Simulation summary

rev-vdW-DF2 run on subsurface interstitial B under the Si-terminated ZrSi2(021) surface, axes c < a < b, 1.6 B atoms/nm², most stable site 2.58 to 5.16 Å deep (remark: metastable, as a structure with a displaced host atom lies lower) finished: signed vertical distance of B above the clean slab's top atoms = -5.78 angstrom, nearest B–Si separation = 2.04 angstrom, B Bader charge = -1.25 e